aqueous Ga-As scission with HCl as the etching species (GaCl₂(H₂O)-AsH₂ cluster for GaAs), reactants plus 3 explicit H2O, preformed etchant complex conc. 1 M, incoming group attaches to the metal first by r²SCAN-D4/SMD//B3LYP-D4 (remark: this method missed its lab check; includes the metal's uptake of water; the metal may hold too few waters) → Gibbs energy of the second intermediate relative to the separated reactants (with the bond whole and a new group other than water on the metal, 25 °C) 2.1 kJ/mol